Calculated properties

| crystal | space group | case | functional | remark | result |
|---|---|---|---|---|---|
| amorphous In-Ga-Zn oxide (In:Ga:Zn = 10:1:1) | - | In atom (bonded to 6 O; 3.63 Å from the defect) at interstitial H (charge -1; as a hydroxyl; nearest metals Ga at 2.7 Å, Zn at 2.7 Å, In at 2.8 Å, In at 3.0 Å and In at 3.2 Å) | HSE06 on r2SCAN geometries | such values missed their lab check, which had only other elements; a learned potential made the glass; it may ionize in a larger cell; metals trap two of the electrons, and in HSE06 such forms are almost never as stable as charge +1; includes a lasting rearrangement of the glass; the sign means little, as η is near 1 | C_Q(¹¹⁵In) 139 MHz |
| AbC CbA-derived ZrSSe/ZrSe₂ bilayer with the upper ZrSSe layer translated by 1/6 of the long diagonal, Se-Zr-S from the bottom | - | site labels read bottom to top with capitals for anions, layers strained to one common lattice, AbC AcB stacking at 1/3 | r2SCAN+rVV10 | not checked against measurements | total energy minus that of the AbC AcB-stacked structure 42.47 meV per unit cell; d_int (distance between the layers' facing atomic planes) 3.458 angstrom; Δφ (electrostatic potential in vacuum, above minus below) 103.7 mV |
| interstitial F in the subsurface of ferromagnetic Ni(111) | - | least strongly bound atom of the F adlayer (10.5 nm⁻², 5 per cell), lowest-energy site at a depth of up to 2.15 Å, other adatoms remaining on the surface | r2SCAN+rVV10 on rescaled rev-vdW-DF2 geometries | the same calculation in rev-vdW-DF2 missed its lab check on pure metals | relative energy (on-surface fluorine taken as zero) 3.68 eV |
| w-aluminum nitride | - | Ca_Al-Be_Al, charge -1, spin 1/2, about C1 symmetry, nucleus: N with 1 Be at 1.80 Å and 3 Al at 1.88 to 1.89 Å, 2.62 Å from the atom with the most spin | DD-PBE0 on HSE06 geometries | - | isotropic hyperfine parameter A_iso of ¹⁴N 14.9 MHz; nitrogen-14 anisotropic hyperfine parameter (A∥ − a)/2 5.92 MHz; ¹⁴N nuclear quadrupole coupling constant 0.55 MHz; N↑ − N↓ in the atom's Voronoi cell 0.110 electrons |
| F-covered monoclinic ZrO₂(1̄11), 18.0 F atoms/nm² | - | reaction Zr* + 4 F* + 4 CH4(g) → Zr vacancy + Zr(CH3)4(g) + 4 HF(g) at a top Zr atom (originally bonded to 6 F; already out on the surface, 6.4 Å from its lattice site), rebuilt surface structure, A_cell = 1.33 nm² | rev-vdW-DF2//r2SCAN+rVV10 | r2SCAN+rVV10 missed its lab check on which materials etch; the surface has many rebuilt forms, and lower ones may exist; the surface is metastable, as it has a lower form | overall reaction energy per atom removed 11.83 eV |
| NH₂(ads) on Ir(111) precovered with cyclopentadienyl (Cp) groups at 1.9 per nm² | - | periodic surface cell of 1.61 square nanometres | optB88-vdW//rev-vdW-DF2 | the same calculation in rev-vdW-DF2 missed its lab check on clean surfaces; the layer rearranges into a lower form than its reference | formation energy relative to NH₃(g) and H₂(g) -0.19 eV |
| aqueous [Cr(CH3N5)(OH)2(H2O)3]⁺ | - | octahedral, quartet, ligand bound by 1 ring N, protonated at ring N; ligand, in any protonation state: 5-aminotetrazolate | B3LYP-D4/C-PCM with 12 explicit outer waters | - | dav(Cr–N_ring) 2.085 angstrom; ⟨r(Cr–OOH)⟩ 1.926 angstrom; average Cr–O distance to the coordinated water molecules 2.052 angstrom; number of solute–outer water hydrogen bonds with the solute as donor 8; number of H-bonds accepted from outer-shell waters 6 |
| reaction cyclo[C(CH₂)CCHCHCH]* → cyclo[C(CH₂)CCCHCH]* + H* on Al-terminated D023-ZrAl₃(110) | - | - | rev-vdW-DF2 | not checked against measurements | reaction energy with each species adsorbed separately -0.23 eV |
| rutile tin dioxide | - | Sb_Sn-N_O, charge +1, spin 1/2, about Cs symmetry, nucleus: Sn with 5 O at 2.02 to 2.07 Å and 1 N at 2.14 Å, 2.14 Å from the atom with the most spin | DD-PBE0 on HSE06 geometries | the isotropic part lacks core polarization | isotropic ¹¹⁹Sn hyperfine coupling constant A_iso 235 MHz; ¹¹⁹Sn dipolar hyperfine coupling T (A∥ = a_iso + 2T) 8.26 MHz |
| pristine p(2×2)-reconstructed Si₀.₅Ge₀.₅(100) slab with tilted dimers after O adsorption at 9.8 per nm² | - | removal of one surface atom as GeO(g), in-plane supercell area: 1.23 nm2 | rev-vdW-DF2//r2SCAN+rVV10 | not checked against measurements; a rebuilt layer, which a real surface needn't reach; an upper bound; one random arrangement of the alloy | minimum removal energy over the sites sampled, any ligands coming from the surface 5.17 eV |
| CuAl₂ (copper dialuminide) | No. 140 | interstitial C paired with interstitial F, θ-phase supercell with 96 sites, d(C–F) = 3.10 Å, no host neighbors in common, C–Al CN = 4, F–Al CN = 2 | r²SCAN | leaves out electrons at density maxima between the atoms | partial charge on carbon from Bader analysis -2.59 e; partial charge on fluorine from Bader analysis -1.02 e |
| gaseous WCl4(NH2) | - | name: amidotetrachlorotungsten | CCSD(T)//ωB97X-D3(BJ) | not checked against measurements | ionization energy without geometry relaxation 8.47 eV; adiabatic ionization energy (AIE) 8.33 eV; vertical electron affinity (VEA) 2.74 eV; EA (adiabatic) 3.02 eV; first VDE of the corresponding monoanion 3.21 eV |
| interstitial O atom in the vicinity of the a-HfO₂/a-SiO₂ interface | - | a-HfO₂, 1.0 Å from interface 2, neighbours 2 Hf + 1 O at q = +2, 2 Hf + 1 Si at q = -2 | TASK | one site in one model; a metastable level in HSE06; the glass itself may hold the carrier; the same calculation in HSE06 missed its lab check | defect level (+2/+1) above EV of a-HfO₂ 0.71 eV |
| gaseous Ti(MeCp)H3 | - | name: trihydrido(methylcyclopentadienyl)titanium | ωB97M-V//ωB97X-D3(BJ) | - | E(cation, rearranged minimum) − E(cation, neutral geometry) -1.84 eV; anion relaxation energy (E_relaxed − E_neutral geometry) -0.36 eV |
| Ru substituting for one Ti atom at a depth of 0.8 Å in Si/Ti-terminated TiSi(210) | - | axis convention b < c < a | RPBE on rescaled rev-vdW-DF2 geometries | the same calculation in rev-vdW-DF2 missed its lab check on pure metals | ΔE_sub (Ru from Ru(s), Ti to Ti(s)) 0.68 eV; segregation energy relative to the equivalent site 5.1 Å below the surface (negative if this site is favored) -0.57 eV |
| ZrO₂(1̄11) (monoclinic, hydroxylated, bridging OH at 4.5 nm⁻²) | - | F atom (bonded to Cl) of intact adsorbed ClF3, θ = 0.75 nm⁻² | r2SCAN ΔSCF on r2SCAN+rVV10 geometries | its lab check passed, but had no case like this; at best metastable, as a reacted form is lower; less sure, as electrons probably drifted into a level that the hole pulls down | F 1s binding energy (referenced to the vacuum level of the adsorbate-free surface, calibrated to one measured line) 688.65 eV |